Computed values

rev-vdW-DF2 gives an ordered monolayer of the alkyne C12H5F17 (R-C≡CH → RCC* + ½ H2, R = 1H,1H,2H,2H-perfluorodecyl) on pristine Mo(110) (2.86 molecules per square nanometre, with 1 in the computational cell) (remark: this kind of calculation missed its lab check) a height of the monolayer's topmost atom above that of the uncoated surface, excluding hydrogen atoms of 11.9 Å.
rev-vdW-DF2 gives an ordered monolayer of the amine C4H11N (R-NH2 → RNH2*, R = butyl) on bare Ru(0001) (4.54 molecules per nm², 2 per cell) (remark: this kind of calculation missed its lab check) a height of the monolayer's topmost atom above that of the uncoated surface, excluding hydrogen atoms of 7.0 Å.
rev-vdW-DF2 gives an ordered monolayer of the phosphonic acid C18H39O3P (R-PO(OH)2 → RPO3H* + H*, R = octadecyl, H* on a surface anion) on adsorbate-free monoclinic HfO2(001) surface (3.79 molecules per square nanometre, with 1 in the computational cell) (remark: this kind of calculation missed its lab check) a height of the monolayer's topmost atom above that of the uncoated surface, excluding hydrogen atoms of 17.2 Å.
rev-vdW-DF2 gives an ordered monolayer of the phosphonic acid C6H2F5O3P (R-PO(OH)2 → RPO3H* + H*, R = pentafluorophenyl, H* on a surface anion) on uncoated Cu2O(111) substrate (3.23 molecules per square nanometre, with 2 in the computational cell) (remark: this kind of calculation missed its lab check; a non-stoichiometric surface may be more stable; includes a rearrangement of the surface) a height of the monolayer's topmost atom above that of the uncoated surface, excluding hydrogen atoms of 7.1 Å.
rev-vdW-DF2 predicts that an ordered monolayer of the sulfonic acid C18H38O3S (R-SO3H → RSO3* + ½ H2, R = octadecyl) on pristine Co(0001) (3.81 molecules per square nanometre, with 1 in the computational cell) (remark: this kind of calculation missed its lab check) has a height of the monolayer's topmost atom above that of the uncoated surface, excluding hydrogen atoms of 17.5 Å.
rev-vdW-DF2 gives an ordered monolayer of the thiol C6H6S (R-SH → RS* + H*, R = phenyl, H* on a surface anion) on clean (0001) facet of α-phase Al2O3 (2.56 molecules per square nanometre, with 1 in the computational cell) (remark: this kind of calculation missed its lab check) a height of the monolayer's topmost atom above that of the uncoated surface, excluding hydrogen atoms of 4.0 Å.
rev-vdW-DF2 gives an ordered monolayer of the alcohol C4H10O (R-OH → RO* + ½ H2, R = butyl) on pristine W(110) (4.04 molecules per square nanometre, with 2 in the computational cell) (remark: this kind of calculation missed its lab check) a height of the monolayer's topmost atom above that of the uncoated surface, excluding hydrogen atoms of 5.6 Å.
rev-vdW-DF2 predicts that an ordered monolayer of the thiol C6H6S (R-SH → RS* + H*, R = phenyl, H* on a surface anion) on clean TiO2 anatase (101) (2.58 molecules per square nanometre, with 1 in the computational cell) (remark: this kind of calculation missed its lab check; protons moved, so the layer isn't quite the equation's product) has a height of the monolayer's topmost atom above that of the uncoated surface, excluding hydrogen atoms of 3.5 Å.
rev-vdW-DF2 predicts that an ordered monolayer of the phosphonic acid C2H7O3P (R-PO(OH)2 → RPO3H* + ½ H2, R = ethyl) on pristine Cu(111) (4.55 molecules per square nanometre, with 1 in the computational cell) (remark: this kind of calculation missed its lab check) has a height of the monolayer's topmost atom above that of the uncoated surface, excluding hydrogen atoms of 5.5 Å.
rev-vdW-DF2 predicts that an ordered monolayer of the sulfonic acid C12H26O3S (R-SO3H → RSO3* + H*, R = dodecyl, H* on a surface anion) on bare monoclinic ZrO2(-111) (4.51 molecules per nm², 2 per cell) (remark: this kind of calculation missed its lab check) has a height of the monolayer's topmost atom above that of the uncoated surface, excluding hydrogen atoms of 14.3 Å.
rev-vdW-DF2 predicts that an ordered monolayer of the carboxylic acid C13H26O2 (R-COOH → RCOO* + ½ H2, R = dodecyl) on bare Ag(111) (5.56 molecules per nm², 2 per cell) (remark: this kind of calculation missed its lab check) has a height of the monolayer's topmost atom above that of the uncoated surface, excluding hydrogen atoms of 16.5 Å.
rev-vdW-DF2 predicts that an ordered monolayer of the phosphonic acid C18H39O3P (R-PO(OH)2 → RPO3H* + H*, R = octadecyl, H* on a surface anion) on bare wurtzite ZnO(10-10) (2.98 molecules per nm², 1 per cell) (remark: this kind of calculation missed its lab check) has a height of the monolayer's topmost atom above that of the uncoated surface, excluding hydrogen atoms of 15.1 Å.
rev-vdW-DF2 predicts that an ordered monolayer of the alkyne C8H6 (Ge-H* + R-C≡CH → Ge-CH=CHR*, R = phenyl) on Ge(100)-(2×1), with one H on each dimer atom (3.13 molecules per nm², 2 per cell) (remark: this kind of calculation missed its lab check) has a height of the monolayer's topmost atom above that of the uncoated surface, excluding hydrogen atoms of 5.9 Å.
rev-vdW-DF2 gives an ordered monolayer of the phosphonic acid C4H11O3P (R-PO(OH)2 → RPO3H* + H*, R = butyl, H* on a surface anion) on adsorbate-free monoclinic WO3(001) surface (1.84 molecules per square nanometre, with 1 in the computational cell) (remark: this kind of calculation missed its lab check; protons moved, so the layer isn't quite the equation's product) a height of the monolayer's topmost atom above that of the uncoated surface, excluding hydrogen atoms of 2.1 Å.
rev-vdW-DF2 gives an ordered monolayer of the alkyne C6H10 (Si-H* + R-C≡CH → Si-CH=CHR*, R = butyl) on Si(111):H (1 H per topmost Si) (3.13 molecules per square nanometre, with 2 in the computational cell) (remark: this kind of calculation missed its lab check) a height of the monolayer's topmost atom above that of the uncoated surface, excluding hydrogen atoms of 5.2 Å.
rev-vdW-DF2 predicts that an ordered monolayer of the phosphonic acid C10H6F17O3P (R-PO(OH)2 → RPO3H* + ½ H2, R = 1H,1H,2H,2H-perfluorodecyl) on bare TiN(100) (3.2 molecules per nm², 2 per cell) (remark: this kind of calculation missed its lab check) has a height of the monolayer's topmost atom above that of the uncoated surface, excluding hydrogen atoms of 14.3 Å.